DFT results

| Crystal | System | Theory | Remark | E(-3/-4) − Ev, 1L-WS2 [eV] | Thermodynamic (-3/-4) charge-state transition level below the CB minimum of single-layer WS2 [eV] | Trap energy ET − EV for the -3/-4 transition, with respect to the a-HfO2 valence band [eV] | Conduction band minimum of amorphous HfO2 minus the (-3/-4) charge transition level [eV] |
|---|---|---|---|---|---|---|---|
| W vacancy near the interface of amorphous HfO2 on monolayer WS2 | interface 2, 3.1 Å into the single-layer WS2, bonded to 6 S | HSE06+D3(BJ) | one site in one model; one charge is only metastable; the carrier is trapped on other atoms nearby; not converged with the cell's size; this method missed its lab check | 2.38 | -0.31 | 3.73 | 1.82 |